Q: What does PET-OMat-S (machine-learned potential) give for In3RhCa2 (P63/mmc) (remark: without LO-TO splitting)?
A: The ω_max(Γ) is 199 cm⁻¹.

Q: What does PBEsol give for a neutral Co vacancy (Vac_Co) (next to 10 Co and 2 V) in Co7V (Fm-3m) (32-atom cell, Co-rich) (remark: doubtful)?
A: The ΔE_f is 2.14 eV.